DFT results

With PBEsol, we obtain for tetragonal Ba2PbSnO6 [P4/mmm, tetragonal] (-2.25% biaxial strain in the (001) plane) (remark: doubtful) a total energy per atom referenced to zero strain of 14.88 meV/atom.

Calculations on tetragonal Zr2GeSiO8 [I-4, tetragonal] (-2% biaxial strain in the (100) plane) with rigid-ion Morse (force field) yield a total energy per atom referenced to zero strain of 12.39 meV/atom and a mean biaxial stress (tension positive) of -10.05 GPa.

Calculations on a sheet of HfSTe (-0.5% biaxial strain in its plane) with MACE-MPA-0 (machine-learned potential) yield a total energy per atom referenced to zero strain of 0.410 meV/atom and a mean in-plane 2D stress (positive = tensile) of -0.313 N/m.

Calculations on monoclinic TiMo3N4 [P2/m, monoclinic] (+0.8% biaxial strain in the (001) plane) with SevenNet-l3i5 (machine-learned potential) yield a total energy per atom referenced to zero strain of 2.128 meV/atom and a mean biaxial stress (tension positive) of 4.097 GPa.

With PBE, we obtain for tetragonal Cu2HgSiSe4 [I-4, tetragonal] (-1.6% biaxial strain in the (001) plane) a total energy per atom referenced to zero strain of 2.578 meV/atom.

Calculations on orthorhombic V2WMoS8 [Pmm2, orthorhombic] (+3% biaxial strain in the (010) plane) with PBE+D3(BJ) yield a total energy per atom referenced to zero strain of 21.37 meV/atom and a mean biaxial stress (tension positive) of 6.728 GPa.

With PET-MAD-S 1.6 (machine-learned potential), we obtain for tetragonal GeScBiTe4 [I-4m2, tetragonal] (+1% uniaxial strain along [001]) a total energy per atom referenced to zero strain of 0.852 meV/atom and a uniaxial stress (+ tensile, − compressive) of 0.806 GPa.

Calculations on Ti3C2Ge MAX phase (+1.5% biaxial strain in the (0001) plane) with MACE-MPA-0 (machine-learned potential) yield a total energy per atom referenced to zero strain of 7.154 meV/atom and a mean biaxial stress (tension positive) of 5.986 GPa.

Calculations on trigonal FeCoNi [P3m1, trigonal] (+3.6% shear strain between [0001] and [1-100]) with MEAM (force field) yield a total energy per atom referenced to zero strain of 2.841 meV/atom and a shearing stress (τ) of 2.178 GPa.

With CHGNet 0.3.0 (machine-learned potential), we obtain for tetragonal Ca3Hf3Cd2C2 [P-4m2, tetragonal] (+1.5% biaxial strain in the (001) plane) a total energy per atom referenced to zero strain of 4.126 meV/atom and a mean biaxial stress (tension positive) of 1.813 GPa.

Calculations on monoclinic RuNiSi2 [P21, monoclinic] (-1% biaxial strain in the (001) plane) with PBEsol yield a total energy per atom referenced to zero strain of 2.992 meV/atom and a mean biaxial stress (tension positive) of -3.941 GPa.

With MACE-MPA-0+D3(BJ) (machine-learned potential), we obtain for tetradymite-type Sb2SeTe2 [R-3m] (+2.25% biaxial strain in the (0001) plane) a total energy per atom referenced to zero strain of 4.787 meV/atom and a mean biaxial stress (tension positive) of 1.129 GPa.

Calculations on trigonal CuAlTe2 [P3m1, trigonal] (-3% biaxial strain in the (0001) plane, other dimensions held) with PBE yield a total energy per atom referenced to zero strain of 19.46 meV/atom and a mean biaxial stress (tension positive) of -3.993 GPa.

With PBE+D3(BJ), we obtain for orthorhombic Mo2S3Se [Imm2, orthorhombic] (+1.5% biaxial strain in the (001) plane) a total energy per atom referenced to zero strain of 3.039 meV/atom and a mean biaxial stress (tension positive) of 1.956 GPa.

Calculations on rock-salt AgF (+0.5% biaxial strain in the (110) plane) with MACE-MPA-0 (machine-learned potential) yield a total energy per atom referenced to zero strain of 0.000 meV/atom and a mean biaxial stress (tension positive) of 0.001 GPa.

Calculations on a sheet of BN (-1.5% biaxial strain in its plane) with Tersoff (force field) yield a total energy per atom referenced to zero strain of 14.37 meV/atom and a mean in-plane 2D stress (positive = tensile) of -5.887 N/m.

Calculations on trigonal Si2SnGe [P31m, trigonal] (-2% biaxial strain in the (0001) plane) with SevenNet-0 (machine-learned potential) yield a total energy per atom referenced to zero strain of 6.583 meV/atom and a mean biaxial stress (tension positive) of -2.202 GPa.

Calculations on orthorhombic Zn7S6Se [Imm2, orthorhombic] (-1.5% biaxial strain in the (001) plane, other dimensions held) with MACE-MPA-0 (machine-learned potential) yield a total energy per atom referenced to zero strain of 4.467 meV/atom and a mean biaxial stress (tension positive) of -2.397 GPa.

With Tersoff (force field), we obtain for CSi3 [P3m1] (+1% biaxial strain in the (0001) plane) a total energy per atom referenced to zero strain of 1.522 meV/atom and a mean biaxial stress (tension positive) of 1.693 GPa.

With SevenNet-l3i5 (machine-learned potential), we obtain for rhombohedral Li2TaNbO6 [R3, rhombohedral] (+0.75% biaxial strain in the (0001) plane) a total energy per atom referenced to zero strain of 1.188 meV/atom and a mean biaxial stress (tension positive) of 2.164 GPa.

Calculations on rhombohedral Pb4Sn3S5Se2 [R3m, rhombohedral] (-3% biaxial strain in the (0001) plane) with PBE yield a total energy per atom referenced to zero strain of 12.35 meV/atom and a mean biaxial stress (tension positive) of -2.421 GPa.

With LAK, we obtain for cubic CsPbBr3 (+1.5% biaxial strain in the (001) plane, other dimensions held) (remark: doubtful) a total energy per atom referenced to zero strain of 3.110 meV/atom.

Calculations on monoclinic PbCd2S3 [Cc, monoclinic] (-2.4% uniaxial strain along [010]) with SevenNet-l3i5 (machine-learned potential) yield a total energy per atom referenced to zero strain of 0.546 meV/atom and a uniaxial stress (+ tensile, − compressive) of -0.223 GPa.

Calculations on orthorhombic AuSn4 [Ccce, orthorhombic] (-1.2% uniaxial strain along [001]) with PET-OMAD-S (machine-learned potential) yield a total energy per atom referenced to zero strain of 0.515 meV/atom and a uniaxial stress (+ tensile, − compressive) of -0.590 GPa.